Computed values

amorphous SiO₂ surface bearing 4.1 OH groups per nm², reaction O-H* + O-Sb(OEt)2* → (O)2Sb(OEt)* + EtOH (later ligand exchange; following O-H* + Sb(OEt)3 → O-Sb(OEt)2* + EtOH; the grafted Sb is bonded to one O of the surface), periodic surface cell, 1.45 nm²; transition-state theory on HSE06-D3(BJ)//r2SCAN+rVV10 (remark: r2SCAN+rVV10 missed its lab check on barriers; one patch of a glass that a learned potential made; the products lie above the transition state); log10(k/s⁻¹) at 100 °C 3.6; log10(k/s⁻¹) at 200 °C 5.5; log10(k/s⁻¹) at 300 °C 6.8; log10(k/s⁻¹) at 400 °C 7.6